DFT results

| Compound | Space group | System | Method | E(ε) − E(0) [meV/atom] | Average in-plane stress (σxx + σyy)/2 (tensile > 0) [GPa] |
|---|---|---|---|---|---|
| Co2FeAl | Fm-3m, #225 | (001) biaxial strain, ε = -3% | SevenNet-0 (machine-learned potential) | 9.206 | -4.070 |